First-principles data

r2SCAN gives a Ga atom (neighbours O at 1.84, 1.86 and 1.89 Å; H at 1.81 Å; nearest metal Ga at 2.73 Å; 1.75 Å from the defect) at an O vacancy holding one H (charge 0; as H on metal; the missing O was bonded to 3 Ga; nearest metals Ga at 1.7 Å, Ga at 1.8 Å, Ga at 1.9 Å, Ga at 3.3 Å and Ga at 3.3 Å) in amorphous-phase Ga2O3 (remark: a learned potential made the glass; this form is never the stable one in HSE06) a s-projected atomic spin population (PAW sphere) of 0.017 electrons, a p spin population ρ_p inside the atom's PAW sphere of 0.020 electrons and a d contribution to the atomic spin moment inside the PAW sphere of 0.013 electrons.
LAK on r2SCAN geometries predicts that a Ga atom (neighbours O at 1.78, 1.83 and 1.87 Å; nearest metal Ga at 2.83 Å; 2.29 Å from the defect) at an O vacancy holding one H (charge 0; as H on metal; the missing O was bonded to 2 Ga and 1 Zn; nearest metals Zn at 1.9 Å, Ga at 1.9 Å, Ga at 2.3 Å, Zn at 3.3 Å and Ga at 3.3 Å) in amorphous gallium-zinc oxide (1:1 Ga:Zn) (remark: a learned potential made the glass; this form is never the stable one in HSE06) has a s-projected atomic spin population (PAW sphere) of 0.027 electrons, a p spin population ρ_p inside the atom's PAW sphere of 0.062 electrons and a d contribution to the atomic spin moment inside the PAW sphere of 0.016 electrons.
HSE06 on r2SCAN geometries predicts that a Ga atom (neighbours O at 1.78, 1.82, 1.87 and 2.03 Å; nearest metal Zn at 2.90 Å; 4.48 Å from the defect) at interstitial H (charge 0; as H on metal; nearest metals Zn at 1.6 Å, Zn at 2.1 Å, Zn at 2.8 Å, Zn at 3.2 Å and In at 3.3 Å) in In-Ga-Zn oxide (amorphous, 1:1:2 metal atomic ratio) (remark: a learned potential made the glass; the structure isn't a minimum in HSE06; this form is never the stable one in HSE06) has a s-projected atomic spin population (PAW sphere) of 0.002 electrons, a p spin population ρ_p inside the atom's PAW sphere of 0.006 electrons and a d contribution to the atomic spin moment inside the PAW sphere of 0.002 electrons.
LAK on r2SCAN geometries gives a Ga atom (neighbours O at 1.89, 1.93, 1.98 and 2.18 Å; nearest metal Ga at 2.68 Å; 5.16 Å from the defect) with the most spin in its sphere at an O vacancy holding one H (charge 0; as H on metal; the missing O was bonded to 2 Ga; nearest metals Ga at 1.8 Å, Ga at 2.5 Å, Zn at 2.7 Å, Ga at 2.8 Å and Zn at 3.0 Å) in In-Ga-Zn oxide (amorphous, 1:4:1 metal atomic ratio) (remark: a learned potential made the glass; this form is never the stable one in HSE06) a s-projected atomic spin population (PAW sphere) of 0.143 electrons, a p spin population ρ_p inside the atom's PAW sphere of 0.097 electrons and a d contribution to the atomic spin moment inside the PAW sphere of 0.003 electrons.